Computed values

r2SCAN run on vanadium titanium silicide (VTiSi4) in F222, no. 22 finished: longest V bond length in the first coordination shell = 2.733 Å
PBEsol run on intermetallic AgCrRh2 in P4/mmm, no. 123 finished: mean atomic volume = 13.7 Å3/atom
EAM (force field) run on FePt6Au in I4/mmm finished: bulk modulus B0 = 275 GPa
r2SCAN+rVV10 run on GeSb4Se7 in P-3m1, no. 164, +0.5% axial strain in the [1-100] direction finished: computed electronic band gap = 0.21 eV